Calculated properties

DFT-PBE predicts that ordered CdTe₀.₂₅Se₀.₇₅ [P4̄3m] (remark: doubtful: it includes the strain energy of another functional's geometry) has a mixing energy relative to CdTe and CdSe in the F4̄3m structure of 10.75 meV/atom.